First-principles data

1. antipolar ZrO$_2$ (orthorhombic, Pbca, No. 61) with cation-site occupancies of 3.12% Al and 3.12% Gd and a compensating O-site vacancy fraction of 1.56%, fully relaxed, single Zr$_{30}$AlGdO$_{63}$ SQS: r2SCAN meta-GGA (remark: not checked against measurements) total energy difference with respect to the polar Pca2_1 polymorph -7.4 meV per formula unit
2. t-HfO$_2$:Y (P42/nmc) with 6.25% Y on the cation sublattice and 1.56% charge-compensating V_O on the O sublattice, Hf$_{30}$Y$_2$O$_{63}$ SQS supercell, one configuration, matched to the polar phase's (111) plane at +2% biaxial strain, own lowest-energy orientation: r2SCAN meta-GGA (remark: not checked against measurements; the tetragonal cell is distorted, and is tetragonal only on average) shortest pseudocubic lattice parameter 5.106 Å, pseudocubic lattice parameter b$_{pc}$, with a$_{pc}$ ≤ b$_{pc}$ ≤ c$_{pc}$ 5.114 Å, largest of the three pseudocubic cell lengths 5.223 Å
3. clean amorphous InGaZnO$_4$ surface, surface Zn atom (bonded to 3 O, and to Cl of the adsorbate; 1.7 Å below the adsorbate-free surface's top heavy atom) beside reacted SiHCl3 (split into Cl2HSi (on O and Zn) and Cl (on Ga)), adsorbate coverage of 0.86 per nm²: r2SCAN ΔSCF on r2SCAN+rVV10 geometries (remark: its lab check passed, but had no case like this; one small patch, and a learned potential made the glass; its calibration, in a metal, may not carry over; other products may be lower) Zn 2p3/2 core-level binding energy (CLBE, from the surface's pre-adsorption vacuum level, aligned to one measured peak) 1027.63 eV
4. atomic F adsorbed on fluorinated monoclinic HfO2(001), with 7.6 bridging F per nm², 0.95 adsorbates per nm²: r2SCAN+rVV10 (remark: one of several forms of this termination; the surface is metastable, as it has a lower form) substrate deformation energy E$_{def}$,sub 1.45 eV, interaction energy between the deformed adsorbate and the deformed surface -3.76 eV, E$_c$^nl contribution to E$_{ads}$ -0.09 eV, change in vibrational zero-point energy (ZPE) due to adsorption 0.06 eV, highest harmonic wavenumber of the adsorbate 572 1/cm
5. amorphous AlOF, ligand transfer F* + Hacac → acac* + HF, which hands acac to a top Al atom (originally bonded to 4 F and 2 O), 1.39 nm² cell: rev-vdW-DF2//r2SCAN+rVV10 (remark: r2SCAN+rVV10 missed its lab check on barriers; a higher saddle may lie on the way; a lower path may exist; one site of one small amorphous model; the barrier may be largely the molecule's release from another site; the starting site has a lower form) E(TS) − E(adsorbed state) 2.09 eV, transition state energy with respect to the separated reactants 0.93 eV
6. MoO$_2$(NH)Br$_2$(ad) → MoO$_2$(NH)Br(ad) + Br(ad) on β-Mo$_2$N(001) (Mo/N-terminated): RPBE//rev-vdW-DF2 barrier height from the adsorbed reactant to the transition state 0.02 eV
7. 3C-SiC:Sb (F-43m, 0.926% of Si sites, [Sb] = 4.5×10²⁰ cm⁻³), periodically doped with neutral impurities, r2SCAN cell parameters from before doping, excluding SOC: TASK on r2SCAN geometries (remark: not checked against measurements) Fermi level referenced to the CBM in the charged, jellium-compensated undoped cell with as many conduction electrons 0.325 eV
8. amorphous indium-gallium oxide (1:5 In:Ga), O atom (neighbours Ga at 1.82 Å (which has 4 O), Ga at 1.85 Å (4 O), In at 2.10 Å (4 O); 2.69 Å from the defect) at an O vacancy holding one H (charge 0; as H on metal; the missing O was bonded to 1 In and 2 Ga; nearest metals Ga at 1.8 Å, In at 2.1 Å, Ga at 2.7 Å, Ga at 3.5 Å and Ga at 3.6 Å): HSE06 on r2SCAN geometries (remark: a learned potential made the glass; it may ionize in a larger cell; this form is never the stable one in HSE06) s-orbital spin population in the atom's PAW sphere 0.015 electrons, p contribution to the atom's net spin in its projector augmented-wave (PAW) sphere 0.045 electrons
9. a shorted capacitor of polar (Pca21) Hf0.5Zr0.5O2 (111) between Ru(0001) electrodes, 6 cation planes thick, ordered alloy, hcp Ru strained to fit the film, abrupt single-domain model, polarization counted from cubic fluorite, with 1/4 O added for each outermost cation at its top interface, polarized away from the top interface: LDA on r2SCAN+rVV10 geometries (remark: not checked against measurements) ΔΦ$_{Bn}$ (top interface, vs. stoichiometric interface) 0.09 eV
10. Mo_2 on clean GaN(10$\bar{1}$0), lowest-energy isomer identified, without surface reaction: r2SCAN+rVV10 (remark: this method missed its lab check) energy released per atom when isolated adatoms aggregate into the cluster (positive if exothermic) 0.96 eV, energy to remove one atom from the cluster as an isolated adatom 1.92 eV, excess energy per atom relative to the bulk metal 2.42 eV, mean adsorption energy per atom relative to free atoms (positive = exothermic) 3.57 eV
11. L12 LuPt$_3$, r2SCAN-optimized geometry: HSE06 + Boltzmann transport with a constant mean free path (remark: not checked against measurements) transverse ordinary magnetoresistance Δρ/ρ$_0$ (three-axis mean, B × mean free path = 100 T·nm) 0.85 %, transverse ordinary magnetoresistance Δρ/ρ$_0$ (three-axis mean, B × mean free path = 1000 T·nm) 24 %, orbital contribution to the longitudinal magnetoresistance at Bλ = 100 T nm, averaged over x, y and z 0.52 %, orbital contribution to the longitudinal magnetoresistance at Bλ = 1000 T nm, averaged over x, y and z 22 %
12. reaction Mo((CH3)3CN)2(N(CH3)2)2* → Mo((CH3)3CN)2(N(CH3)2)* + N(CH3)2* on Si-terminated tetragonal MoSi2(112): r2SCAN+rVV10//rev-vdW-DF2 (remark: the same calculation in rev-vdW-DF2 missed its lab check; the saddle has no imaginary mode on a rigid slab; the barrier may be too low, as DFT didn't follow the whole path) barrier height from the adsorbed reactant to the transition state 0.36 eV, transition-state level on the energy profile, with the gas-phase reactant as zero -3.11 eV
13. polar tetragonal (P4mm) BaTiO$_3$(001) slab between the (001) faces of two short-circuited platinum electrodes, 17 cation planes thick, ending in BaO, at -1% biaxial strain, fcc Pt strained to fit the film, abrupt single-domain model, planes counted from the interface that the polarization points away from: r2SCAN+rVV10 (remark: not checked against measurements) N(E$_F$) in cation plane 7 6.9e-07 per eV per cation, N(E$_F$) in cation plane 8 6.5e-06 per eV per cation, N(E$_F$) in cation plane 9 4.9e-08 per eV per cation, N(E$_F$) in cation plane 10 2.1e-06 per eV per cation, N(E$_F$) in cation plane 11 3.7e-08 per eV per cation, N(E$_F$) in cation plane 12 2.1e-05 per eV per cation
14. Si-Br cleavage reaction between the HF$_2$⁻ anion and halogen-etched silicon in aqueous media (cluster model: SiH(SiH$_3$)$_2$-Br), explicit solvation by 3 further H2O, 1 mol dm⁻³ etchant, by an associative mechanism: ωB97M-V/C-PCM//B3LYP-D4 (remark: this method missed its lab check; in ωB97M-V/SMD it lies below a neighboring minimum, so is no barrier from that side) relative Gibbs energy of TS1 (Si-F bond forming and H transfer, 25 °C, separated reactants taken as zero) 22.6 kJ mol⁻¹
15. tetragonal BaTiO3 in P4mm, Ta on Ba's site: DD-RSH-CAM (remark: the perfect host is probably unstable at 0 K; spin-orbit coupling matters here, and is left out; less sure for a partly filled d or f shell) (3+/2+) thermodynamic transition level above the valence band edge 3.36 eV, (3+/2+) thermodynamic transition level below the conduction band edge 0.99 eV
16. gas-phase abstraction Cu(iPr-amd) + OH → Cu(CH3CH(CH3)NC(CH3)NC(CH3)CH3) + H2O, iPr-amd: N,N'-diisopropylacetamidinate: PBE0-D3(BJ)//ωB97X-D3(BJ) (remark: the same calculation in ωB97M-V missed its lab check on transition metals' reaction enthalpies) H(products) − H(reactants) at 298 K -161.6 kJ mol⁻¹